Simulation summary

1:2 ordered perovskite Ba₃MgNb₂O₉ / DFT (PBEsol) / computed band gap E_g 2.8 eV